Computed values

formula	system	theory	remark	shortest Ga–N bond [Å]	longest Ga–N bond [Å]	gallium–carbon bond distance to the adsorbate [Å]
clean GaN(10-10) slab	surface Ga atom (bonded to 3 N, and to C of the adsorbate; 0.1 Å above the adsorbate-free surface's top heavy atom) beside intact adsorbed AlMe3, 1.01 nm⁻² coverage	r²SCAN+rVV10	partly dissociated, with a bond stretched by over 18%; at best metastable, as a reacted form is lower	1.87	2.01	2.00